{"formula": "Ti₃NbGe₅Si₃", "sg": "P2", "case": "Cu_Ge (next to 4 Ge, 1 Nb, 5 Si and 4 Ti), 1/15 substitution", "xc": "DFT (r2SCAN)", "density of states within about 0.4 eV of the Fermi level [states/eV per atom]": 0.362}
{"formula": "Ba₂RuIrGa₆", "sg": "Fm-3m", "case": "Ni_Ru, 1/4 substitution", "xc": "MACE-MPA-0 (machine-learned potential)", "substitution energy [eV]": 0.78}
{"formula": "MgSc2Zn", "sg": "P4/mmm", "xc": "DFT (r2SCAN)", "volume [Å³/atom]": 20.9}
{"formula": "BiAlB₂O₆", "sg": "C2", "xc": "DFT (PBEsol)", "mean electronic relative permittivity": 3.073, "long-wavelength refractive index (mean over directions)": 1.753}
{"formula": "ZrPdZn11", "sg": "P-1", "case": "neutral Zn vacancy (next to 10 Zn), 26-atom cell", "xc": "DFT (r2SCAN)", "density of states within about 0.4 eV of the Fermi level [states/eV per atom]": 0.344}
{"formula": "Mg₃S₂Se", "sg": "Immm", "xc": "HSE12s", "computed band gap [eV]": 3.19}
{"formula": "ZrTiSnS₆", "case": "two-dimensional structure", "xc": "DFT (PBEsol)", "ionization potential [eV]": 6.38}
{"formula": "Sn₂PtS₄Se₂", "case": "V_Se× (next to 1 Pt and 2 Sn) in a sheet, 27-atom supercell", "xc": "DFT (r2SCAN)", "remark": "doubtful", "ionization potential [eV]": 5.95}